Compound & System & Functional & Remark & Result \\
\hline
amorphous SiO$_{2}$ surface bearing 4.1 OH groups per nm² & reaction OH* + HCOOH → O2CH* + H2O, 1.45 nm² supercell, gas pressure 10 Pa & transition-state theory on HSE06-D3(BJ)//r²SCAN+rVV10 & r2SCAN+rVV10 missed its lab check on sticking probabilities; a higher saddle may lie on the way; an unconfirmed saddle; one patch of a glass that a learned potential made; other bonds change too; the slab has a lower form; with estimated vibrations & Arrhenius parameter E$_{a}$ for the rate constant from the adsorbed state at 250 °C 0.95 eV; decadic logarithm of the rate coefficient in s⁻¹ for reaction out of the adsorbed state at 250 °C 2.8; base-10 logarithm of the reverse rate coefficient in s⁻¹ at 250 °C 6.5; base-10 logarithm of the reactive sticking coefficient, 250 °C -6.9 \\
amorphous Al$_{2}$O$_{3}$ surface bearing 7.2 OH groups per nm² & reaction O-H* + MoO2Cl2 → O-MoO2Cl* + HCl at a full inhibitor layer of hexamethyldisilazane (bound by SiMe3(NHSiMe3) + H* → SiC3H9* + SiC3H11N; 2.7 per nm²), 1.11 nm² supercell, gas pressure 10 Pa & transition-state theory on rev-vdW-DF2//r²SCAN+rVV10 & not checked against measurements; from a constrained structure, not a true saddle; one patch of a glass that a learned potential made; the products lie above the transition state; the slab has a lower form; with estimated vibrations & Arrhenius parameter E$_{a}$ for the rate constant from the adsorbed state at 400 °C 0.50 eV; decadic logarithm of the rate coefficient in s⁻¹ for reaction out of the adsorbed state at 400 °C 9.5; base-10 logarithm of the reactive sticking coefficient, 400 °C -6.1 \\
W(110) (clean surface) & reaction MoOF4 → MoF4* + O* at a full inhibitor layer of bis(dimethylamino)dimethylsilane (bound by SiMe2(NMe2)2 → SiC4H12N* + C2H6N*; 1.3 per nm²), less one molecule per cell,, 1.48 nm² supercell, gas pressure 10 Pa & transition-state theory on r²SCAN+rVV10 & not checked against measurements; with estimated vibrations & Arrhenius parameter E$_{a}$ for the rate constant from the adsorbed state at 400 °C 0.02 eV; log10 of the pre-exponential factor for the reaction from the adsorbed state in s⁻¹ at 400 °C 13.2; decadic logarithm of the rate coefficient in s⁻¹ for reaction out of the adsorbed state at 400 °C 13.1; base-10 logarithm of the reverse rate coefficient in s⁻¹ at 400 °C 5.9; base-10 logarithm of the reactive sticking coefficient, 400 °C 0.0 \\
Ru(0001) (clean surface) & reaction AlMe3 → AlMe2* + Me* (AlMe3 = trimethylaluminium) at a full inhibitor layer of acetic acid (bound by AcOH → C2H3O2* + ½ H2; 7.6 per nm²), less one molecule per cell,, 1.57 nm² supercell, gas pressure 10 Pa & transition-state theory on rev-vdW-DF2//r²SCAN+rVV10 & not checked against measurements; from a constrained structure, not a true saddle; the top may be a constrained point on the way into the layer; with estimated vibrations & Arrhenius parameter E$_{a}$ for the rate constant from the adsorbed state at 250 °C 0.45 eV; decadic logarithm of the rate coefficient in s⁻¹ for reaction out of the adsorbed state at 250 °C 8.8; base-10 logarithm of the reverse rate coefficient in s⁻¹ at 250 °C 1.2; log10 of the gross forward rate per site in s⁻¹ at 250 °C, not corrected for the reverse reaction 0.2 \\
β-Si3N4(0001) with 6.0 OH and 6.0 NH per nm² & reaction O-H* + SiMe2(NMe2)2 → O-SiMe2(NMe2)* + HNMe2 (SiMe2(NMe2)2 = bis(dimethylamino)dimethylsilane), 1.50 nm² cell, gas at 10 Pa & transition-state theory on rev-vdW-DF2//r²SCAN+rVV10 & this method missed its lab check on sticking probabilities; a lower path may exist; the slab has a lower form & Arrhenius parameter E$_{a}$ for the rate constant from the adsorbed state at 250 °C 0.91 eV; decadic logarithm of the rate coefficient in s⁻¹ for reaction out of the adsorbed state at 250 °C 2.7; base-10 logarithm of the reverse rate coefficient in s⁻¹ at 250 °C -6.3; base-10 logarithm of the reactive sticking coefficient, 250 °C -7.4 \\
amorphous HfO$_{2}$ surface bearing 6.7 OH groups per nm² & reaction O-H* + HfCl4 → O-HfCl3* + HCl at a full inhibitor layer of pyrrole (bound by pyrrole + OH* → C4H4N* + H2O; 3.3 per nm²), less one molecule per cell,, 1.19 nm² supercell, gas pressure 10 Pa & transition-state theory on rev-vdW-DF2//r²SCAN+rVV10 & not checked against measurements; one patch of a glass that a learned potential made; with estimated vibrations & Arrhenius parameter E$_{a}$ for the rate constant from the adsorbed state at 250 °C 1.31 eV; decadic logarithm of the rate coefficient in s⁻¹ for reaction out of the adsorbed state at 250 °C 0.5; base-10 logarithm of the reverse rate coefficient in s⁻¹ at 250 °C 10.3; base-10 logarithm of the reactive sticking coefficient, 250 °C -0.1 \\